Computed values

1. (101) surface of α-cristobalite SiO2 with 4.9 Q³ silanols/nm², band of the O-H stretch of hydrogen-bonded OH bonded to Si (the 2nd highest in wavenumber of 3 such; one mode per cell) at the reacting site after the step O-H* + Si(nPr)(OMe)3 → O-Si(OMe)3* + C3H8, 1.6 nm² supercell: PBEsol (remark: such values missed their lab check in r2SCAN+rVV10; the product may have lower forms) harmonic wavenumber 3340 cm-1